Calculations on CaZrPt2 (P4/mmm) with r2SCAN meta-GGA yield a volume of 20.3 Å³/atom.
Calculations on Zr<sub>4</sub>TiTe<sub>8</sub> (C2/m) with r²SCAN+rVV10 yield a volume of 28.2 Å³/atom.
With r2SCAN meta-GGA, we obtain for Sr<sub>3</sub>Rh<sub>4</sub>Ga<sub>2</sub> (C2/m) a volume of 22.2 Å³/atom.
Calculations on KYTeSe (R3m) with r²SCAN+rVV10 yield a volume of 31.6 Å³/atom.